First-principles data

Task: estimate the r2SCAN+rVV10 result for HoGaBr6 (space group C2/c).
Answer: V/N 35.6 A^3/atom

Q: What does r2SCAN+D4 give for TeS$_2$ (space group P2/c, monoclinic)?
A: The total magnetic moment per atom is 0.00 Bohr magnetons per atom.

Q: What does HSE06 give for Ba$_3$P$_2$F$_4$ (space group P2/c, monoclinic)?
A: The theoretical minimum direct band gap is 1.24 eV and the theoretical electronic band gap E$_g$ with SOC included is 1.24 eV.

Q: What does r²SCAN give for the (110) surface of Cu4ZrTi2O8 (space group P2/m)?
A: The surface energy per unit area is 0.81 J/m2.

Task: estimate the HSE06 fit to orders result for SrCa3Cr4O8 (space group P4/mmm) (transition: Néel).
Answer: mean-field Néel temperature T_N from HSE06 energy mapping 1230 K, Weiss temperature θ from exchange constants fitted to HSE06 spin-configuration energies -1502 K, magnon bandwidth from HSE06 energy mapping 152 meV and magnon speed from a fit to HSE06 energies of magnetic configurations 56.1 km/s

Q: What does HSE06 give for CaAl$_{24}$O$_{36}$ (space group Amm2, orthorhombic)?
A: The total magnetic moment per atom is 0.00 Bohr magnetons per atom.

Task: estimate the r²SCAN result for BaSnMoO$_6$ (space group P$\bar{1}$, triclinic).
Answer: ρ 5.58 g/cm³, ΔE vs. competing phases 181 meV per atom and atomisation energy per atom 5.39 eV/atom

Task: estimate the r²SCAN result for the (10$\bar{1}$0) facet of FeNi$_3$ (space group P6$_3$/mmc, hexagonal).
Answer: surface energy per unit area 2.40 J/m2

Task: estimate the r2SCAN+rVV10 result for Cu$_4$AuPO$_4$ (space group P$\bar{1}$, triclinic) (remark: the magnetic order is undecided).
Answer: largest local moment 0.44 μB, J$_s$ 0.08 T and magnitude of the spin polarisation of the Fermi-level density of states 0.00 %

Q: What does the RPA on formation and cohesion (on r2SCAN's orbitals) give for Ba$_2$Sn$_2$Te (space group I4/mmm, tetragonal)?
A: The cohesive energy E$_{coh}$ from ACFDT-RPA is 3.60 eV/atom.

Q: What does r2SCAN+U give for V$_3$MoO$_6$ (space group Ia$\bar{3}$, cubic)?
A: The V/N is 10.9 A^3/atom.

Q: What does r2SCAN+U give for SrNi$_2$O$_4$ (space group P2$_1$/m, monoclinic) (remark: the magnetic order is undecided)?
A: The total magnetic moment per atom is 0.14 Bohr magnetons per atom.

Task: estimate the r²SCAN result for RhNb$_3$O$_{10}$ (space group Pm, monoclinic).
Answer: E$_{form}$ -2.27 eV/atom

Q: What does r²SCAN give for TiCrRuSi (space group F$\bar{4}$3m, cubic)?
A: The largest local moment is 2.10 μB, the J$_s$ is 0.44 T, the magnitude of the spin polarisation of the Fermi-level density of states is 100 % and the energy gain of the FM state over the most stable alternative spin configuration is 20 meV per magnetic atom.

Q: What does r²SCAN give for strontium chromium ruthenium oxide (Sr2CrRuO6) (space group No. 186)?
A: The ρ is 5.73 g/cm³ and the atomisation energy per atom is 5.44 eV/atom.

Task: estimate the r²SCAN result for Na2AgSiO4 (space group C2/c).
Answer: modulus of elasticity in shear 29 GPa and elastic modulus 77 GPa